DFT results

Within Tersoff (force field), Si5C (I-4m2) (-2% uniaxial strain along [001]) (remark: doubtful: it relaxed to a cell whose proportions differ from the given one's by over 8%) is found to have an atomic volume of 16.1 Å³ per atom.

Within PBEsol, Hf1 Nb3 O8 (Immm) (+1.2% biaxial strain in the (010) plane) is found to have a DOS within ~0.4 eV of E<sub>F</sub> of 0.489 states/eV per atom.

Within PBE, ordered In<sub>0.25</sub>Sc<sub>0.5</sub>Al<sub>0.25</sub>N (P2/m) is found to have an atomic volume of 11.2 Å³ per atom.

Within MACE-MPA-0 (machine-learned potential), Al2 Co1 Ni2 Ti1 (Amm2) (-0.8% uniaxial strain along [010]) is found to have a strain-induced change in total energy of 0.410 meV atom⁻¹ and a uniaxial stress (+ tensile, − compressive) of -1.268 GPa.

ordered In<sub>0.5</sub>GaAl<sub>0.5</sub>O<sub>3</sub> (R3) (-0.5% biaxial strain in the (0001) plane) was studied in PBE, where its cell parameter a equals 5.107 Å, its cell length c equals 13.87 Å, its volumetric mass density equals 5.999 g/cm^3, its mean distance to the closest neighbouring atom equals 1.950 Å, its minimum distance from Al to its nearest neighbors equals 1.927 Å and its longest Al bond length in the first coordination shell equals 1.959 Å.

Fe1 O3 Sc1 (R32) was studied in r2SCAN (remark: not the ground state), where its total magnetic moment per atom equals 1.00 μB/atom.

F2 Lu1 N1 P1 Sb1 (Pm) was studied in PBE, where its minimum distance from Lu to its nearest neighbors equals 2.016 Å and its longest Lu bond length in the first coordination shell equals 2.233 Å.

Within PBEsol, bismuth scandate (R3c) (at 2.5 GPa) is found to have a computed minimum vertical band gap of 3.047 eV.

Pt1 Se4 Zr1 (P-3m1) was studied in PBE+D3(BJ), where its volumetric mass density equals 7.492 g/cm^3, its mean distance to the closest neighbouring atom equals 2.602 Å, its cell parameter a equals 3.729 Å, its cell length c equals 11.08 Å and its average Zr-site bond length (6 nearest neighbors) equals 2.689 Å.

Within PBE, Ba2 O6 Sn1 Ti1 (P4/mmm) (remark: doubtful) is found to have a harmonic average of the effective mass of holes over crystal directions of 1.218 mₑ.

O2 Sn1 Zn1 (P4mm) was studied in r2SCAN+D3(BJ), where its cell parameter a equals 3.879 Å, its cell length c equals 13.23 Å, its volumetric mass density equals 5.406 g/cm^3, its mean distance to the closest neighbouring atom equals 2.095 Å, its minimum distance from Sn to its nearest neighbors equals 2.216 Å and its longest Sn bond length in the first coordination shell equals 2.250 Å.

Co1 Ge2 Ni3 Si2 (Pm) (+3% biaxial strain in the (001) plane) was studied in PBEsol, where its atomic volume equals 12.7 Å³ per atom.

Pb1 Te2 Zn1 (R-3m) was studied in SCAN, where its DOS within ~0.2 eV of E<sub>F</sub> equals 0.154 states/eV per atom and its Fermi velocity averaged over the Fermi surface equals 5.905 10⁵ m/s.

potassium niobium oxide (Pm-3m) (at 6 GPa) was studied in LDA, where its computed band gap E<sub>g</sub> equals 1.46 eV.

TaNb3VN5 (R3m) (at 8 GPa) was studied in r2SCAN, where its dilatation ΔV/V equals -2.378 %.

Within PET-MAD-S 1.6 (machine-learned potential), HfSnGeSi3N8 (Pm) (at 4.5 GPa) is found to have an atomic volume of 12.1 Å³ per atom.